Calculated properties

According to transition-state theory on rev-vdW-DF2//r2SCAN+rVV10 (no better than guessing on published processes), the initial uptake of Ge2H6 with no inhibitor on bare Si(100), with buckled dimers (p(2×2)) versus dried amorphous SiO2, with strained, exposed Si and 1.4 free OH per nm² (precursor at 10 Pa) (remark: this method missed its lab check on sticking probabilities; first steps on ideal surfaces, not a film's selectivity; one patch of a glass that a learned potential made; the limits are for a further step that takes 1 s or no time; the slab has a lower form; this approach missed its lab check on selectivity) has a lower limit of [log10 R_uptake(bare Si) − log10 R_uptake(dried SiO₂)] at 400 °C of 6.4, a lower limit of [log10 R_uptake(bare Si) − log10 R_uptake(dried SiO₂)] at 500 °C of 5.1, a lower limit of [log10 R_uptake(bare Si) − log10 R_uptake(dried SiO₂)] at 600 °C of 3.4, a log10 relative uptake rate on bare Si vs. dried SiO₂ at 400 °C (upper limit) of 9.2, a log10 relative uptake rate on bare Si vs. dried SiO₂ at 500 °C (upper limit) of 8.5 and a log10 relative uptake rate on bare Si vs. dried SiO₂ at 600 °C (upper limit) of 10.0.